DFT results

[r2SCAN meta-GGA] Fr2NpO2Br4 (P21/c), 237Np Mössbauer spectrum: Np IS vs. NpAl2 = -42 mm/s
[r2SCAN meta-GGA] Mg2Ag2Zn3 (C2/m): E_form = -0.1 eV/atom
[r2SCAN meta-GGA] Tl3Mn2VSe6 (C2/m): Tl 6s orbital occupancy per atom = 1.8, occupied Tl 6s band center relative to the Fermi level = -5.15 eV, Tl 6p orbital occupancy per atom = 1.1, Mn 3d orbital occupancy per atom = 5.3, occupied Mn 3d band center relative to the Fermi level = -3.43 eV, V 3d orbital occupancy per atom = 3.7
[r2SCAN meta-GGA] Ba6Mg23In (Fm-3m) (remark: metallic, and in good metals electrons carry most of the heat): bulk/shear modulus ratio = 1.81, longitudinal wave velocity = 4.10 km s⁻¹, S-wave velocity VS = 2.31 km s⁻¹, average sound velocity = 2.57 km s⁻¹, θD = 246 K, κL,min = 0.50 W/(m·K)
[r2SCAN+U] LiTl2MnF6 (I4/mmm): T_Curie = 1.6 K, mean-field ordering temperature = 2.4 K, θCW = 2.4 K, total magnon bandwidth W_mag = 0.91 meV, spin-wave stiffness coefficient = 1.3 meV Å², exchange stiffness = 0.01 pJ/m
[r2SCAN meta-GGA] Sr2InZrO6 (P21/c): unscreened plasma frequency = 1.20 eV, vF,rms = 1.06 ×10⁵ m/s, bulk resistivity × electron mean free path = 40.2 ×10⁻¹⁶ Ω m², smallest principal plasma frequency = 1.16 eV, max. plasma freq. = 1.24 eV, ρ × λ (best axis) = 39.5 ×10⁻¹⁶ Ω m²
[r2SCAN meta-GGA] Hf6BAs2 (P-62m): As quadrupolar coupling constant CQ (absolute value) = 13.2 MHz, highest zero-field quadrupole resonance frequency of the As nuclei = 6.59 MHz
[r2SCAN+rVV10] RbKSnSe2S (P-1): ⟨q_Bader⟩(Rb) = 0.82 e, ⟨q_Bader⟩(K) = 0.82 e, ⟨q_Bader⟩(Sn) = 1.34 e, ⟨q_Bader⟩(Se) = -0.94 e, ⟨q_Bader⟩(S) = -1.11 e
[r2SCAN meta-GGA] La3Rh7Sb4 (C2/m): density of states at the Fermi level = 0.53 per eV per atom
[r2SCAN meta-GGA] Au14InGe (Amm2): mean Au Bader volume = 18.1 Å3, mean In Bader volume = 15.3 Å3, mean Ge Bader volume = 15.8 Å3
[r2SCAN meta-GGA] Li6CuB4O10 (P-1): minimum B–O interatomic distance = 1.34 Å, minimum Li–O interatomic distance = 1.87 Å, minimum Cu–O interatomic distance = 1.90 Å
[r2SCAN+rVV10 shifted to the HSE06 gap] TlGeBr2Cl (Cm): refractive index along c* at a wavelength of 589 nm = 2.39, refractive index n along [100] at λ = 589 nm = 2.76, refractive index along the b axis at 589 nm = 2.77
[r2SCAN meta-GGA] Sc2Au7Zn12 (P-3): density of states at the Fermi level = 0.34 per eV per atom
[r2SCAN meta-GGA] Cu3PO4 (I-42m): Cu 3d orbital occupancy per atom = 9.9, occupied Cu 3d band center relative to the Fermi level = -1.02 eV, P 3p orbital occupancy per atom = 1.1, occupied P 3p band center relative to the Fermi level = -8.67 eV, O 2p orbital occupancy per atom = 5.1, occupied O 2p band center relative to the Fermi level = -6.64 eV
[HSE06 hybrid DFT] Ca6ZrS8 (Fm-3m): computed minimum vertical gap between the valence and conduction bands = 3.08 eV, computed band gap with SOC = 3.04 eV
[r2SCAN+rVV10] K2Y2NpSe6 (C2/m): mean K Bader volume = 22.2 Å3, mean Y Bader volume = 15.2 Å3, mean Np Bader volume = 20.2 Å3, mean Se Bader volume = 39.7 Å3
[r2SCAN+rVV10] La6Sn2NF (Fm-3m): EFG tensor eigenvalue Vzz for La = -8.30 ×10²¹ V/m², quadrupole asymmetry parameter for lanthanum = 0.00, La quadrupolar coupling constant CQ (absolute value) = 41.3 MHz, highest zero-field quadrupole resonance frequency of the La nuclei = 8.86 MHz, EFG tensor eigenvalue Vzz for Sn = 0.00 ×10²¹ V/m², EFG tensor eigenvalue Vzz for N = 0.00 ×10²¹ V/m²
[r2SCAN meta-GGA] Sc4MgZr (C2/m): net magnetization = 0.0 μ_B/atom
[r2SCAN meta-GGA] NaAlUO5 (C2/c): average volume per atom = 14 Å³ per atom
[r2SCAN meta-GGA] Li5AgS3 (C2/c): average volume per atom = 16 Å³ per atom
[r2SCAN meta-GGA] Ca4H5Si3B5O20 (P1): ⟨q_Bader⟩(Ca) = 1.65 e, ⟨q_Bader⟩(H) = 0.60 e, ⟨q_Bader⟩(Si) = 3.32 e, ⟨q_Bader⟩(B) = 2.43 e, ⟨q_Bader⟩(O) = -1.59 e
[r2SCAN+U] LiCeSnBr6 (P-31c): minimum Li–Br interatomic distance = 2.77 Å, minimum Ce–Br interatomic distance = 2.92 Å, minimum Sn–Br interatomic distance = 2.99 Å
[r2SCAN+U] K3CrBrF6 (Pbam): depth of the opposite-spin VBM below the overall VBM = 0.05 eV, CBM offset between the two spin channels = 1.49 eV
[r2SCAN meta-GGA] GeSiON2 (Cm): minimum Si–O interatomic distance = 1.63 Å, minimum Si–N interatomic distance = 1.71 Å, minimum Ge–O interatomic distance = 1.75 Å